1. cobalt disilicide (110)/strontium molybdate (001) contact: r²SCAN+rVV10 with HSE06 band edges (remark: this method failed a lab check: a barrier's change between two metals on one substrate) electron barrier 0.75 eV, hole barrier 4.43 eV
2. Co on CdSe(000-1): r²SCAN with HSE06 band edges (remark: this method failed a lab check: a barrier's change between two contacts on one III–V crystal; this method failed a lab check: a barrier's change between two nitrides or other such compounds on Si or Ge) electron barrier 0.13 eV, hole barrier 1.29 eV
3. Cr on BeTe(110): r²SCAN with HSE06 band edges (remark: this method failed a lab check: a barrier's change between two contacts on one III–V crystal; this method failed a lab check: a barrier's change between two nitrides or other such compounds on Si or Ge) electron barrier 1.10 eV, hole barrier 1.30 eV
4. Rh2Si/silicon (100) metal-semiconductor junction, with interfacial W: r²SCAN with HSE06 band edges (remark: this method failed its lab check) electron barrier 0.63 eV, hole barrier 0.49 eV
5. tantalum hemicarbide (0001)/beryllium oxide (0001)A contact: r²SCAN+rVV10 with HSE06 band edges (remark: this method failed a lab check: a barrier's change between two metals on one substrate) electron barrier 4.17 eV, hole barrier 5.43 eV
6. Zr2Pd/O-terminated diamond (110) metal-semiconductor junction: r²SCAN with HSE06 band edges (remark: this method failed its lab check) electron barrier 2.80 eV, hole barrier 2.49 eV
7. a-La0.9Ga0.1O1.5 deposited on gallium nitride: r²SCAN with hybrid band edges (remark: a learned potential made the glass; this method failed a lab check: barrier for electrons) electron barrier 1.719 eV
8. Fe(110) on BaWO4(001) (scheelite structure): r²SCAN+rVV10 with HSE06 band edges electron barrier 1.74 eV
9. tungsten diphosphide (111)/tellurium (10-10) contact: r²SCAN+rVV10 with HSE06 band edges (remark: this method failed a lab check: a barrier's change between two metals on one substrate) electron barrier 0.42 eV, hole barrier 0.00 eV
10. Zr5Si3/silicon (111) metal-semiconductor junction, with interfacial S: r²SCAN with HSE06 band edges (remark: this method failed its lab check) electron barrier 0.50 eV, hole barrier 0.62 eV
11. Hf2Pd/zinc oxide (10-10) metal-semiconductor junction: r²SCAN with HSE06 band edges (remark: this method failed its lab check) electron barrier -0.13 eV, hole barrier 2.63 eV
12. Pd13Te3 (100)/scandium nitride (100) contact: r²SCAN+rVV10 with HSE06 band edges (remark: this method failed a lab check: a barrier's change between two metals on one substrate) electron barrier 0.15 eV, hole barrier 0.77 eV